First-principles data

Within HSE06-D3(BJ)//r2SCAN+rVV10, the etch step (*Ge)(*Si)(*SiH)Ge(OH) + H2O(g) + H2O(g) → (*Si)(*SiH)Ge(OH)2 + *GeH + H2O(g) (H2O breaking the Ge-Ge back bond, with a second H2O as the proton's relay) on Si0.5Ge0.5(100)(2×1) with two H per dimer (one on each atom) (at the reacting Ge, whose initial neighbours O, Si, Si and Ge sit at 1.81, 2.40, 2.47 and 2.45 Å, with cleavage of the 2.45 Å bond, lateral cell area 1.22 nm²) (remark: not checked against measurements; one random arrangement of the alloy) is found to have a coadsorption energy E_coads of both reactant molecules (negative = bound) of -0.91 eV, an E_rxn (non-interacting products minus non-interacting reactants) of 0.68 eV, a final-state energy relative to the separated reactants (products still adsorbed) of 0.23 eV and a desorption energy of the gas-phase product of 0.45 eV.

The etch step (*O)2SiF2 + HF(g) + H2O(g) → (*O)SiF3 + *OH + H2O(g) (HF breaking the Si-O back bond, with H2O as the proton's relay; once the site has reacted with 1 HF) on α-quartz SiO2(10-10) with a vicinal silanol density of 7.6 nm⁻² (periodic slab with a lateral area of 1.31 nm²) was studied in HSE06-D3(BJ)//r2SCAN+rVV10 with a CCSD(T) cluster correction (remark: not checked against measurements), where its coadsorption energy E_coads of both reactant molecules (negative = bound) equals -1.14 eV, its E_rxn (non-interacting products minus non-interacting reactants) equals -0.23 eV and its final-state energy relative to the separated reactants (products still adsorbed) equals -0.20 eV.

Within rev-vdW-DF2//r2SCAN+rVV10, the etch step *GaF + *N + HF(g) + H2O(g) → *GaF-F + *N-H + H2O(g), where F is shared with Ga (HF splitting its H-F bond over GaF and N, with H2O as the proton's relay) on F-covered GaN(0001) having three F atoms for each four uppermost Ga (1.05 nm² cell, N site starting with 1.95, 1.97, 1.98 and 1.99 Å bonds to Ga) (remark: not checked against measurements; other bonds change too; the polar slab has an unscreened field) is found to have a coadsorption energy of the two molecules before reaction (negative = bound) of -2.81 eV.

The etch step (*N)2(*NH)SiF + HF(g) + NH3(g) → (*N)2SiF2···*NH2 + NH3(g) (HF adding across the Si-N back bond (to *NH), with NH3 as the proton's relay) on β-Si3N4(0001) with 6.0 OH and 6.0 NH per nm² (1.50 nm² cell) was studied in rev-vdW-DF2//r2SCAN+rVV10 (remark: not checked against measurements; a proton is already shared or passed in the adsorbed state; the surface is metastable, as it has a lower form), where its coadsorption energy of the two molecules before reaction (negative = bound) equals -1.42 eV.